With PET-OMat-S (machine-learned potential), we obtain for cubic In<sub>2</sub>NaSr (space group Fm-3m) a lowest zone-centre optic mode frequency (negative when imaginary) of 56.12 1/cm. Calculations on a sheet of In3GaSe3S (-1.2% biaxial strain in its plane) with LDA yield a CBM effective mass of 0.18 mₑ. With r2SCAN+rVV10, we obtain for tetragonal N<sub>2</sub>Se<sub>2</sub>VW (space group P4/mmm) (+1.5% biaxial strain in the (001) plane) a magnetization M of 0.3 μ_B/atom. With GFN1-xTB (tight binding), we obtain for trigonal GeSiSn<sub>2</sub> (space group P3m1) (-0.75% biaxial strain in the (0001) plane) an atomic volume of 28 A^3/atom. With r²SCAN, we obtain for trigonal HfSe<sub>6</sub>Te<sub>2</sub>W<sub>3</sub> (space group P3m1) (remark: doubtful: it includes the strain energy of another functional's geometry) a formation energy per atom of -0.6 eV atom⁻¹. Calculations on monoclinic HfSe<sub>8</sub>Sn<sub>2</sub>Zr (space group C2) (-1% biaxial strain in the (010) plane) with GGA-PBEsol yield a lattice constant a of 8.073 Å, a lattice parameter b of 11.00 Å, a unit-cell parameter c of 8.075 Å, a crystal density of 5.277 g/cm³, an average nearest-neighbor distance of 2.529 Å and a minimum first-shell coordination distance d<sub>min</sub> of Sn of 2.551 Å. With r²SCAN, we obtain for rock-salt ClRb (space group Fm-3m) a formation energy per atom of -2.2 eV atom⁻¹. Measurements on it find a formation enthalpy of -105.94 kcal/mol. With r²SCAN, we obtain for rhombohedral Al<sub>4</sub>NiPt<sub>3</sub> (space group R3) (+0.5% biaxial strain in the (0001) plane) a lowest zone-centre optic mode frequency (negative when imaginary) of 96.14 1/cm. With PET-OMAD-S (machine-learned potential), we obtain for rhombohedral CN<sub>3</sub>Zr<sub>6</sub> (space group R3) (remark: without LO-TO splitting) a maximum zone-center phonon frequency (no LO-TO splitting) of 596 1/cm. Calculations on tetragonal HLiO (space group P4/nmm) (+2% biaxial strain in the (001) plane) with HSE06@PBE yield a calculated smallest valence-to-conduction band gap at the same k-point of 6.150 eV. With PW91, we obtain for hexagonal FSbW (space group P-6m2) a calculated bandgap energy of 0.0 eV. With GGA-PBEsol, we obtain for hexagonal CaCu<sub>5</sub> (space group P6/mmm) (on the lattice of YCu5) a Fermi-level density of states of 0.425 states/eV per atom. With PET-MAD-S 1.6+D3(BJ) (machine-learned potential), we obtain for GaAl2BN4 (space group Cm) a lowest zone-centre optic mode frequency (negative when imaginary) of 122.6 1/cm. With MS2, we obtain for ZrPdSn (space group F-43m) a Hill shear modulus of 63.29 GPa, a Hill Young's modulus E<sub>H</sub> of 163.8 GPa, a single-crystal elastic constant C11 of 205.7 GPa, a single-crystal elastic constant C12 of 95.88 GPa and a single-crystal elastic constant C44 of 69.57 GPa. With TPSS, we obtain for tetragonal CuInPb<sub>2</sub> (space group P4/mmm) (on the lattice of Pt2CuIn) a mean density of states in a window of roughly ±0.2 eV centred on E<sub>F</sub> of 0.300 states/eV per atom and an average Fermi velocity of 12.30 10⁵ m/s. With PET-OMAD-S (machine-learned potential), we obtain for hexagonal AlCN<sub>2</sub> (space group P6<sub>3</sub>/mmc) a lowest zone-centre optic mode frequency (negative when imaginary) of 197.8 1/cm. With r²SCAN, we obtain for monoclinic IrO<sub>8</sub>RuSr<sub>4</sub> (space group C2/m) a mean density of states in a window of roughly ±0.4 eV centred on E<sub>F</sub> of 0.227 states/eV per atom and a spin polarization around the Fermi energy of -48.49 %. With GGA-PBEsol, we obtain for monoclinic AlInN<sub>7</sub>Sc<sub>5</sub> (space group Cm) (-0.8% biaxial strain in the (001) plane) a calculated bandgap energy of 0.7 eV. With PET-OMat-S+D3(BJ) (machine-learned potential), we obtain for a two-dimensional crystal of Hf<sub>2</sub>S<sub>3</sub>Se (remark: without LO-TO splitting) a maximum zone-center phonon frequency (no LO-TO splitting) of 317 1/cm. Calculations on cubic Sn<sub>3</sub>Sr (space group Pm-3m) (on the lattice of SrPb3) with GGA-PBE yield an average nearest-neighbor distance of 3.569 Å and a ⟨d⟩ from the Sn site to its 12 NNs of 3.569 Å. Calculations on hexagonal LiRbS (space group P6<sub>3</sub>/mmc) (on the lattice of KLiS) with GGA-PBE yield a Hill shear modulus of 22.55 GPa, a Hill Young's modulus E<sub>H</sub> of 56.45 GPa, a single-crystal elastic constant C11 of 70.02 GPa, a single-crystal elastic constant C12 of 21.34 GPa and a single-crystal elastic constant C13 of 26.21 GPa. Calculations on trigonal Se<sub>2</sub>Zr (space group P-3m1) (-3% uniaxial strain along [11-20]) with GFN1-xTB (tight binding) (remark: doubtful: it relaxed to a cell whose proportions differ from the given one's by over 8%) yield a lowest zone-centre optic mode frequency (negative when imaginary) of 126.8 1/cm. Calculations on tetragonal InN<sub>4</sub>Sc<sub>2</sub>Y (space group I-4m2) (+0.75% biaxial strain in the (001) plane) with GGA-PBEsol yield a lowest zone-centre optic mode frequency (negative when imaginary) of 122.3 1/cm. Calculations on monoclinic C<sub>2</sub>Ge<sub>2</sub>HfSi<sub>3</sub> (space group Pm) with PET-OMat-S (machine-learned potential) yield a Hill shear modulus of 64.00 GPa and a Hill Young's modulus E<sub>H</sub> of 162.3 GPa.